DFT results

Al(CH3)3* → Al(CH3)2* + CH3* on Al-terminated Al3Ti(110) with 17.1 preadsorbed Al atoms/nm², 1.4 nm² surface supercell
functional: rev-vdW-DF2
remark: this method missed its lab check on clean surfaces' barriers; the surface itself rearranges
energy barrier for the surface reaction from the adsorbed initial state: 0.17 eV
reverse barrier referenced to the products adsorbed separately: 0.27 eV
ETS relative to the gas-phase reactant: -0.53 eV

superlattice of alternating (110) layers of perovskite CaTiO3 and CaZrO3, P21/c phase, 1/1 cation-layer periodicity, no external stress
functional: r2SCAN+rVV10
remark: not checked against measurements
maximum displacement of oxygen atoms from their ideal sites: 0.62 angstrom